DFT results

r2SCAN+U predicts that HgFeO2 (mercury iron oxide) (P21/c, #14) has a largest site-resolved magnetic moment of 3.94 μ_B, a spontaneous magnetization of 0.00 T and an E(lowest non-FM order) − E(FM) of -115 meV per magnetic atom.